DFT results

an O vacancy near the interface of amorphous Al2O3 on β-Ga2O3(-201), 1.4 Å into the amorphous Al2O3 from interface 1, at a site bonded to 3 Al / HSE06 hybrid DFT (remark: one site in one model; a metastable level; a lower structure may be missing; this method missed its lab check; includes rebonding) / vertical level above valence band of β-Ga2O3 (charge +1 to +2): 1.61 eV / relaxation energy after the vertical transition from charge +1 to +2: 2.56 eV / mass-weighted atomic displacement on charge capture or emission, ΔQ (+2/+1): 7.1 amu^½ Å